Calculated properties

Calculations on Al3C2 (R-3m) with DFT (r2SCAN) yield a magnetic moment per atom of 0.00 μ_B/atom.